Simulation summary

BaYAgTe3 in Cmcm, no. 63
functional: HSE06
calculated bandgap: 1.36 eV

cation-first junction between InP and underlying GaAs held at +2.5% strain
functional: PBEsol
absolute strain in the barrier layer: 1.30 %

arsenopyrite-type FeSbS
functional: r2SCAN+rVV10
volumetric mass density: 7.13 g cm⁻³
E_hull (compound itself excluded from the hull): 59 meV/atom
E_coh per atom: 3.89 eV per atom
experimental value: density 6.978 g/cm³ (gudmundite, 298 K, X-ray diffraction)

SrNi2Si2(103) surface in I4/mmm, no. 139, spin polarisation off
functional: r2SCAN
E_vac − EF: 3.34 eV

PrNiAs2 in P4/nmm, no. 129
functional: r2SCAN
remark: 4f moments left out
net spin moment: 0.00 μB/atom

U2OsAl3 in P63/mmc
functional: r2SCAN
volume per atom: 18.8 Å³/atom

NV⁻ in diamond (ε = (−1.8, −1.8, −1.8)%, [¹³C] = 3.55%)
functional: PBE (216 sites) and PyCCE
isotropic ¹³C HFCC at C1: 130 MHz
number of nuclear spins usable as memories per center: 1.21
inhomogeneous spin coherence time: 0.421 µs
Hahn-echo decay time: 0.267 ms

LiRaPt2Al2 in Cmmm, no. 65
functional: r2SCAN+rVV10
enthalpy of formation: -0.65 eV per atom

Pt2In3 in P6_3/mmc, no. 194
functional: r2SCAN
enthalpy of formation: -0.55 eV per atom

SrZnF4 in I4_1/amd, no. 141
functional: r2SCAN
net spin moment: 0.00 μB/atom

Ni2GaAlSi(01-11) surface in P3m1, no. 156
functional: RPBE
Ead of C using RPBE: 3.08 eV
Ead of O using RPBE: -0.25 eV
RPBE adsorption energy difference E_ads(C) − E_ads(O): 3.33 eV

Pa3In in I4/mmm, no. 139
functional: r2SCAN+rVV10
volumetric mass density: 13.86 g cm⁻³
E_coh per atom: 5.83 eV per atom
DOS at EF: 1.83 per eV per atom

zirconium in a silica zeolite of merlinoite topology with 0 germanium atoms
functional: PBE-D4
CH3CN binding energy: 97.6 kJ/mol
density (calc.): 1.84 g cm⁻³
largest free sphere diameter: 2.5 angstrom

GaAlO3 in Pna2_1, no. 33
functional: r2SCAN
volume per atom: 9.6 Å³/atom

Zr2Si2AsTe(001) surface in P4/nmm, no. 129
functional: r2SCAN
E_vac − EF: 4.92 eV

NiPtBi2 in Pmma
functional: r2SCAN
volumetric mass density: 13.14 g cm⁻³
E_hull (compound itself excluded from the hull): 100 meV/atom
E_coh per atom: 3.83 eV per atom
DOS at EF: 0.52 per eV per atom

Heusler Au2ZrIn in Fm-3m, (110) surface
functional: r2SCAN+rVV10
E_surf: 1.40 J/m²

B-type CoSi2/Si (1/3 B in plane 1, doping 3 × 10²⁰ cm⁻³)
functional: PBEsol
interfacial separation energy: 3.05 J/m²
Fermi-level depth (in the slab's own bands): 0.017 eV

sulvanite Cu3NbTe4 in P-43m, no. 215
functional: r2SCAN with spin-orbit coupling
overall uniaxial spin fraction at the conduction band minimum in r²SCAN: 33 %
ΔE_valley (VBM, r2SCAN): 0.000 meV

Ba impurity in Al18Ga18N36
functional: HSE06 level and multiphonon plus radiative capture, with detailed balance
deep-level transient spectroscopy (DLTS) peak temperature: 829 K

ScS2 in Immm, no. 71
functional: PBE
volumetric mass density: 3.09 g cm⁻³
E_hull (compound itself excluded from the hull): 114 meV/atom
E_coh per atom: 4.91 eV per atom

FeSi-type PtGa, compare: structure
functional: LDA against the same structure
ΔE (LDA) relative to the lower-lying structure reported for this attempt: -14 meV/atom

strontium aluminum niobate in P-3m1, no. 164
functional: r2SCAN
net spin moment: 0.00 μB/atom

sodium cadmium phosphate in Fdd2, no. 43
functional: r2SCAN+rVV10
E_hull (compound itself excluded from the hull): 9 meV/atom